GGA-PBEsol gives a Sn-for-Si substitution (Sn_Si) in CrMnIrSi in No. 216 (1 in 8) (remark: doubtful) a ΔE_sub of 1.96 eV.
r²SCAN predicts that S substituting for As in CuAsTe3 in P21 (1 in 8) has a ΔE_sub of 0.26 eV.
r2SCAN+rVV10 predicts that P substituting for As in Cs2SrCdAs2 in P-4m2 (1 in 16) has a ΔE_sub of 0.28 eV.
OFR2 gives a W-for-Fe substitution (W_Fe) in FeIr₃ in No. 123 (1 in 8) (remark: doubtful: it includes the strain energy of another functional's geometry) a ΔE_sub of -1.41 eV.